First-principles data

compound	symmetry	theory	remark	alloy formation enthalpy from the I-42d parent compounds Hf2Pt2InSb and Hf2Pt2AlSb [meV per atom]
tetragonal ordered Hf2Pt2Al0.5In0.5Sb	I-4	PBE0	doubtful: it includes the strain energy of another functional's geometry	-0.209